Simulation summary

formula	space group	theory	bulk modulus [GPa]	measured
cubic Co12Pt17	I-43m	r2SCAN	237	-
θ-Ni2Si	P63/mmc	r2SCAN	228	Ni2Si (Pbnm, Pnma): bulk modulus 147 GPa (third-order Birch-Murnaghan fit to 75 GPa, X-ray diffraction)
Be2B3N7	P-62m	r2SCAN+rVV10	128	-
AuCu3-type YSn3	Pm-3m	r2SCAN	63	-